Calculated properties

Crystal	Symmetry	Functional	Density of states within about 0.2 eV of the Fermi level [states/eV per atom]	Mean Fermi velocity [10⁵ m/s]
HfVW2	F-43m	HSE06 hybrid DFT	1.006	5.554